Task: estimate the r²SCAN+rVV10 result for TeF6 (tellurium hexafluoride) (space group Pnma).
Answer: incompressibility 14 GPa

Task: estimate the DFT-r2SCAN result for Hf4Fe2In5 (space group Pbam).
Answer: crystal density 10.65 g cm⁻³, decomposition energy ΔEd (compound minus competing phases) 80 meV per atom, crystal binding energy relative to isolated atoms 4.43 eV per atom and electronic density of states at the Fermi level N(EF) 0.48 per eV per atom

Task: estimate the strained cells' levels (r²SCAN, without spin-orbit coupling) result for ScGe3Te6 (space group P-1) (temperature: 600, bands: hse06, carriers: holes, doping: 19).
Answer: DP constant for holes 1.2 eV

Q: What does r²SCAN, from the optical spectrum give for UFeSi (space group Pnma)?
A: The plasma frequency ωp of the free electrons is 2.52 eV.

Task: estimate the DFT-r2SCAN result for YZr4N5 (space group I4/m).
Answer: r2SCAN electron-phonon resistivity at 300 K in the lowest-resistivity direction, including any SOC correction 17.55 μΩ-cm

Task: estimate the DFT-r2SCAN result for a (11-26) slab of NaTaO3 (sodium tantalate) (space group R-3c).
Answer: surface energy γ 1.26 J/m²

Q: What does Meep, on r²SCAN with the gap of VASP's G0W0@r²SCAN give for Ni2TiO4 (nickel orthotitanate) (space group Fd-3m) (gap: G0W0, wavelength: 248, period: 100, width: 30, height: 150)?
A: The wire-grid polarisation extinction ratio for 248 nm light is 14.2 dB and the TM transmittance of the wire-grid polarizer at 248 nm is 61 %.

Q: What does DFT-r2SCAN give for Tc3Al2 (space group P4/nmm)?
A: The r2SCAN electron-phonon resistivity at 300 K in the lowest-resistivity direction, including any SOC correction is 15.65 μΩ-cm.